DFT results

Formula; Space group; Theory; Result
AgCu5; Pmmm; DFT (r2SCAN); "partial DOS of Cu 3d states at E_F per eV and Cu atom 0.096; partial DOS of Ag 4d states at E_F per eV and Ag atom 0.049"
HfZr2Ir2PdAl3; Amm2; DFT (r2SCAN); "partial DOS of Hf 5d states at E_F per eV and Hf atom 0.43; partial DOS of Zr 4d states at E_F per eV and Zr atom 0.51; partial DOS of Ir 5d states at E_F per eV and Ir atom 0.41; partial DOS of Pd 4d states at E_F per eV and Pd atom 0.12; partial DOS of Al 3p states at E_F per eV and Al atom 0.31"
AlW4V5; P4/mmm; DFT (r2SCAN); "partial DOS of V 3d states at E_F per eV and V atom 0.70; partial DOS of W 5d states at E_F per eV and W atom 0.43; partial DOS of Al 3p states at E_F per eV and Al atom 0.11"
TaMn2Al5; I4/mmm; DFT (r2SCAN); "partial DOS of Ta 5d states at E_F per eV and Ta atom 0.93; partial DOS of Mn 3d states at E_F per eV and Mn atom 0.84; partial DOS of Al 3p states at E_F per eV and Al atom 0.17"
CuHf2; C2/m; DFT (r2SCAN); "partial DOS of Hf 5d states at E_F per eV and Hf atom 0.91; partial DOS of Cu 3d states at E_F per eV and Cu atom 0.097"
CuLa2SbS6; P2_1/c; DFT (r2SCAN); "partial DOS of La 5d states at E_F per eV and La atom 0.006; partial DOS of La 4f states at E_F per eV and La atom 0.003; partial DOS of Cu 3d states at E_F per eV and Cu atom 0.16; partial DOS of Sb 5s states at E_F per eV and Sb atom 0.012; partial DOS of Sb 5p states at E_F per eV and Sb atom 0.005; partial DOS of S 3p states at E_F per eV and S atom 0.041"
Sc3Rh2Si3; Cmcm; DFT (r2SCAN); "partial DOS of Sc 3d states at E_F per eV and Sc atom 0.53; partial DOS of Rh 4d states at E_F per eV and Rh atom 0.49; partial DOS of Si 3p states at E_F per eV and Si atom 0.25"
RhCo2Se4; P-1; DFT (r2SCAN); "partial DOS of Co 3d states at E_F per eV and Co atom 0.61; partial DOS of Rh 4d states at E_F per eV and Rh atom 0.21; partial DOS of Se 4p states at E_F per eV and Se atom 0.22"
Ni4MoW; Pmmm; DFT (r2SCAN); "partial DOS of W 5d states at E_F per eV and W atom 0.64; partial DOS of Mo 4d states at E_F per eV and Mo atom 0.83; partial DOS of Ni 3d states at E_F per eV and Ni atom 0.49"
filled skutterudite Fe4EuSb12; -; DFT (r2SCAN); "partial DOS of Eu 5d states at E_F per eV and Eu atom 0.23; partial DOS of Eu 4f states at E_F per eV and Eu atom 0.45; partial DOS of Fe 3d states at E_F per eV and Fe atom 0.67; partial DOS of Sb 5s states at E_F per eV and Sb atom 0.019; partial DOS of Sb 5p states at E_F per eV and Sb atom 0.15"
Cr4TiHf; F-43m; DFT (r2SCAN); "partial DOS of Hf 5d states at E_F per eV and Hf atom 0.27; partial DOS of Ti 3d states at E_F per eV and Ti atom 0.37; partial DOS of Cr 3d states at E_F per eV and Cr atom 0.49"
CuPt5Pd2; I4/mmm; DFT (r2SCAN); "partial DOS of Pd 4d states at E_F per eV and Pd atom 1.09; partial DOS of Pt 5d states at E_F per eV and Pt atom 1.04; partial DOS of Cu 3d states at E_F per eV and Cu atom 0.33"
Zn2Mg6Sr; P4/mmm; DFT (r2SCAN); "partial DOS of Sr 4d states at E_F per eV and Sr atom 0.86; partial DOS of Zn 3d states at E_F per eV and Zn atom 0.006"
Sn2InPt2RuY3; Amm2; DFT (r2SCAN); partial DOS of Sn 5p states at E_F per eV and Sn atom 0.51
NiIrCu; Cmcm; DFT (r2SCAN); "partial DOS of Ni 3d states at E_F per eV and Ni atom 1.06; partial DOS of Ir 5d states at E_F per eV and Ir atom 1.14; partial DOS of Cu 3d states at E_F per eV and Cu atom 0.22"
ZnPt3Rh; Cmcm; DFT (r2SCAN); "partial DOS of Rh 4d states at E_F per eV and Rh atom 1.47; partial DOS of Pt 5d states at E_F per eV and Pt atom 0.76; partial DOS of Zn 3d states at E_F per eV and Zn atom 0.016"